First-principles data

formula & space group & method & volume [Å3/atom] \\
\hline
Ba$_{12}$Cr$_{10}$O$_{25}$(BO$_3$)$_2$ & R3, rhombohedral & r2SCAN+U & 14.6 \\